Q: What does rev-vdW-DF2 give for the reaction Ir(CH2CHCH2)* + H* → Ir* + CH3CHCH2* on Ir(100) (remark: the saddle is only one stage's, and another may be higher; DFT didn't follow the whole path; an earlier saddle may be higher)?
A: The length of the breaking Ir-C bond in the transition state is 2.71 Å, the C–H distance in the transition state, forming bond is 1.45 Å, the magnitude of the imaginary vibrational wavenumber at the saddle point, slab kept rigid is 832 cm⁻¹, the net QTAIM charge on the adsorbate in the transition state is -0.17 e and the ZPE correction to Ea,fwd is -0.03 eV.